DFT results

According to r²SCAN+rVV10, the etch step (*O)3SiF + F2(g) → (*O)2SiF2 + *OF (F2 breaking the Si-O back bond) on α-cristobalite SiO2(101) with 4.9 ≡Si-OH per nm² (one OH per surface Si bearing it) (in-plane supercell area: 1.63 nm2) has an equilibrium length of the newly formed Si-F bond in the optimized product structure of 1.57 Å and an equilibrium length of the newly formed O-F bond in the optimized product structure of 1.45 Å.

At the r²SCAN+rVV10 level, the etch step (*N)2SiF2 + HF(g) → (*N)SiF3 + *NH (HF breaking the Si-N back bond, with a neighbouring group of the surface as the proton's relay; once the site has reacted with 1 HF) on a-Si3N4 (NH2 areal density = 4.3 nm⁻², NH areal density = 4.3 nm⁻²) (Si center, neighbors before reaction F (1.59 Å), F (1.60 Å), N (1.72 Å) and N (1.73 Å), scission of the 1.73 Å bond, 1.16 nm² cell) (remark: its edge-sharing tetrahedra may be unusually reactive; one patch of a glass that a learned potential made; one site of one small amorphous model; the surface is metastable, as it has a lower form) shows a Si–F distance of the newly created bond at the product geometry of 1.58 Å, a length of the new N-H bond in the product (shorter of two) of 1.01 Å and a length of the new N-H bond in the product (longer of two) of 1.01 Å.

According to r²SCAN+rVV10, the etch step (*Si)(*SiH)SiF2 + HF(g) + NH3(g) → (*SiH)SiF3 + *SiH + NH3(g) (HF breaking the Si-Si back bond, with NH3 as the proton's relay; once the site has reacted with 1 HF) on Si(110), with one H on each top Si atom (1.25 nm² cell) has a Si–F distance of the newly created bond at the product geometry of 1.59 Å and a Si–H distance of the newly created bond at the product geometry of 1.49 Å.